Simulation summary

Ti(NH3)Cl4 on N/Ti-terminated TiN(100) | rev-vdW-DF2 | shortest Ti-N distance (adsorbate Ti, surface N): 2.05 Å | nearest-neighbor distance from adsorbate Ti to surface Ti: 3.06 Å | shortest Cl-Ti distance (adsorbate Cl, surface Ti): 2.49 Å | Ti–Cl bond length in the adsorbate: 2.42 Å | Ti–N bond length in the adsorbate: 2.29 Å | N–H bond length in the adsorbate: 1.02 Å